Simulation summary

Task: estimate the TASK result for an O vacancy near the interface of amorphous HfO2 on amorphous InGaZn4O7 (0.6 Å into the amorphous InGaZn4O7 from interface 1) (remark: one site in one model; shallow levels aren't counted; a nearby site is lower; a lower state of another sort isn't counted; includes a wider rearrangement of the stack; a lower structure may be missing).
Answer: energetically favored charge state with the Fermi level at the top of the valence band of amorphous InGaZn4O7 2 e and stable charge state at the CBM of amorphous InGaZn4O7 0.00 e

Q: What does r2SCAN+rVV10 give for Ce-doped polar orthorhombic ZrO2 (Pca2₁) with Ce on 6.25% of cation sites (in-plane lattice fixed to the polar phase's (001) plane at -3% biaxial strain, most stable orientation of this phase, one Zr30Ce2O64 special quasirandom structure) (remark: not checked against measurements)?
A: The smallest of the three pseudocubic lattice parameters is 4.935 angstrom, the middle pseudocubic lattice parameter is 5.130 angstrom and the longest pseudocubic lattice parameter is 5.349 angstrom.

Task: estimate the r2SCAN meta-GGA result for monoclinic BaTl4 [C2/m, no. 12] (r2SCAN-relaxed structure, b < c < a).
Answer: mean Fermi velocity v_F 5.96 ×10⁵ m/s

Q: What does rev-vdW-DF2 give for In-substitutional Al in freestanding ML InSe?
A: The q at E_F = E_VBM + E_g/2 is 0.00 e.

Q: What does PBEsol on r2SCAN geometries give for Li on the Ta site (Li_{Ta}) in tetragonal TiTaN2 [I41/amd, no. 141] (ordered phase of the alloy) (remark: not checked against measurements)?
A: The solution energy of Li relative to bulk Li and bulk Ta is -0.56 eV.

Q: What does r2SCAN+rVV10 give for wz-Al0.75Sc0.25N:Ca,Zr with 2.08% Ca and 2.08% Zr as percentages of all cation sites (fully relaxed Al34Sc12ZrCaN48 supercell, one special quasi-random structure)?
A: The mean net Bader charge of Al is 2.49 e, the mean net Bader charge of Sc is 1.88 e, the mean net Bader charge of Ca is 1.42 e, the mean net Bader charge of Zr is 2.32 e and the mean net Bader charge of N is -2.32 e.

Task: estimate the DFT (PBEsol) result for Co at the Σ7(321)[-111] symmetric tilt GB in bcc W (replacing W, 1.06 solute atoms per nm²) (remark: the functionals differ on the solute's moment).
Answer: cobalt solute magnetic moment 0.00 Bohr magnetons

Task: estimate the transition-state theory on HSE06-D3(BJ)//r2SCAN+rVV10 result for the reaction AsH3(g) → AsH2* + H* (dissociative adsorption) at the two atoms of one dimer (bare Si and bare Si) on Br/Si(001)-(2×1), Br-covered everywhere but the reaction site (periodic surface cell, 2.36 nm²) (remark: r2SCAN+rVV10 missed its lab check on barriers).
Answer: log10(k/s⁻¹) from the adsorbed state at 400 °C 8.9, log10(k/s⁻¹) from the adsorbed state at 600 °C 9.7, log10(k/s⁻¹) from the adsorbed state at 800 °C 10.3 and log10(k/s⁻¹) from the adsorbed state at 1000 °C 10.7

Q: What does LDA on r2SCAN+rVV10 geometries give for a capacitor at V = 0 (film: wurtzite Al0.75Y0.25N (0001), both electrodes: NbN (111) with Nb termination) (single-domain film of 8 cation layers, zigzag-chain ordering of the minority cation, abrupt interfaces, rocksalt NbN coherently strained to the film) (remark: not checked against measurements; the electrode is strained by up to 7.4%; an electrode reconstructed)?
A: The normal component of the electric field within the film (negative if directed against the polarisation) is 1.5 MV/cm.

Task: estimate the B2GP-PLYP-D3(BJ)//ωB97X-D3(BJ) result for gaseous ZrOI2 (name: diiodooxozirconium) (remark: not checked against measurements; probably a little low, as the bonds to iodine come out too short).
Answer: VEA 2.00 eV and vertical detachment energy of the anion 2.22 eV

Q: What does HSE06 hybrid DFT give for W at a substitutional site (W_{Ge}) in Ge (lowest-energy configuration for each charge state) (remark: the spin is unsure)?
A: The relaxation volume of the defect with charge -1, electron chemical potential at the VBM is 4.4 Å3, the Ω_rel for q = -1 with E_F at the conduction-band minimum is -3.7 Å3, the min. slope of formation energy vs. (001) biaxial tensile strain across orientational variants of the defect, q = -1, E_F = VBM is -34 meV/%, the maximum dE_f/dε over defect orientations for biaxial tensile strain in the (001) plane, q = -1, E_F at the VBM is -9 meV/%, the strain derivative of the defect formation energy for uniaxial stress along [110] (tensile strain positive), charge state -1, E_F at the VBM, minimum over defect orientations is -17 meV/% and the formation energy change per unit tensile strain under [110] uniaxial stress, highest value over orientations, q = -1, E_F at the valence band maximum is -4 meV/%.

Task: estimate the r2SCAN-D4//ωB97X-D3(BJ) result for the gas-phase dissociative electron attachment e⁻ + IrCp(PMe3) → IrCp⁻ + PMe3 (remark: not checked against measurements).
Answer: thermodynamic threshold (T = 0 K) 1.86 eV

Q: What does PBEsol + Boltzmann transport with a constant mean free path give for LaRhSn [P-62m] (r2SCAN structure) (remark: the same calculation in r2SCAN missed its lab check)?
A: The single-band carrier concentration at 295 K from the absolute value of the mean R_H is 3.91 ×10²² cm⁻³ and the Hall mobility per nm of mean free path at 295 K is 0.770 cm²/Vs.

Q: What does ωB97M-V//ωB97X-D3(BJ) give for electron-impact cracking of Rh(CO)(NO) gas to Rh(CO)⁺ + NO + 2e⁻ (remark: not checked against measurements; unsure, as CCSD(T) disagrees)?
A: The thermodynamic threshold (T = 0 K) is 9.44 eV.

Q: What does r2SCAN meta-GGA give for a near-interface O vacancy in Al2O3/4H-SiC(0001) (3.1 Å into the amorphous Al2O3 from interface 2, the C face, (000-1), of 4H-SiC against Al2O3, at a site bonded to 3 Al, Fermi level at the VBM of 4H-SiC, against O2 molecules) (remark: one site in one model; not checked against measurements)?
A: The ΔH_f (q = +1) is 4.57 eV.

Q: What does r2SCAN meta-GGA give for the B20 CoSi(001) / 4 atomic planes of rock-salt TiN(001) / B20 CoSi(001) junction (listed from the bottom up, matched at 1:2:1 surface cells, strained by up to 2.4%, each crystal's close-packed rows turned from the last one's by 23° then 23°) (remark: an idealized interface)?
A: The net Bader charge per unit area on the bottom CoSi layer is 1.0 e/nm², the total Bader net charge of the TiN divided by cross-sectional area is -1.9 e/nm² and the areal net Bader charge of the upper CoSi is 1.0 e/nm².

Q: What does optB88-vdW//rev-vdW-DF2 give for CH2NCHC adsorbed on Co/Si-terminated CoSi(100) (remark: the same calculation in rev-vdW-DF2 missed its lab check)?
A: The formation energy (gas-phase references: CH4, NH3, H2) is 4.01 eV.

Task: estimate the optB88-vdW//rev-vdW-DF2 result for C2H2* on O-precovered Rh(111), 11.9 O nm⁻² (cell cross-section 1.01 nm^2) (remark: the same calculation in rev-vdW-DF2 missed its lab check on clean surfaces; the layer rearranges into a higher form than its reference, and a lower one may exist).
Answer: E_ad (negative = bound) -1.47 eV and E_ads − E_ads(clean surface), positive if weaker 1.25 eV

Q: What does LAK on r2SCAN geometries give for an O atom (bonded to 4 Zn; 3.01 Å from the defect) at interstitial H (charge +1; as a hydroxyl; nearest metals Zn at 2.5 Å, Zn at 2.5 Å, Zn at 2.6 Å, Zn at 2.6 Å and Zn at 2.6 Å) in amorphous In-Zn oxide (In:Zn = 1:3) (remark: such values missed their lab check; a learned potential made the glass; includes a lasting rearrangement of the glass)?
A: The C_Q(¹⁷O) is -3.10 MHz.

Q: What does ωB97M-V//r2SCAN+rVV10 give for the reaction OH* + EtOH → OEt* + H2O (EtOH = ethanol) on amorphous WO3 slab with a surface OH density of 4.1 per nm², modeling the native oxide on tungsten (simulation cell cross-section 1.46 nm²) (remark: not checked against measurements; one patch of a glass that a learned potential made; the gaseous product is hardly bound there)?
A: The reaction energy from the separated reactants to the adsorbed products is 0.01 eV.

Q: What does DD-RSH-CAM give for Li on the Mg site (Li_{Mg}) in MgAl2O4 spinel (remark: a lower state may be missing; this method missed its lab check on levels)?
A: The 300 K emission peak width (FWHM) for capture of a CBM electron by the 0 charge state is 0.94 eV.

Q: What does ωB97M-V/C-PCM//B3LYP-D4 give for the reaction of Si(NH2)2F-NHSiH3 (Si3N4 cluster model) with two HF in water to break the Si–N bond (3 additional explicit water molecules, 1 M preassociated etchant, associative pathway) (remark: this method missed its lab check; the change with temperature is unreliable; probably overstates the barrier, as another protonated group would leave first; ωB97M-V's Si-N barriers are far below those from measured etch rates)?
A: The log10 of the Eyring rate constant per bond (s⁻¹) at 80 °C and 1 M preassociated etchant is 5.9.

Q: What does optB88-vdW//rev-vdW-DF2 give for cyclo[CH(O)CH2CHCHCHCH]* → cyclo[CCHCH2CH(O)CHCH]* + H* on Ru(10-15) (remark: the same calculation in rev-vdW-DF2 missed its lab check)?
A: The reaction barrier measured from the adsorbed reactant is 0.91 eV.

Task: estimate the ωB97M-V/SMD//B3LYP-D4 with 12 explicit outer waters result for the complexation of aqueous [RuF(OH)3(H2O)2] by HF to form [RuF2(OH)2(H2O)2] with loss of H2O (remark: not checked against measurements, and ωB97M-V/SMD's mean absolute error on binding constants is 1.8 log units).
Answer: log K value for the reaction at 25 °C 1.0 and standard reaction Gibbs energy at 25 °C -5.5 kJ mol⁻¹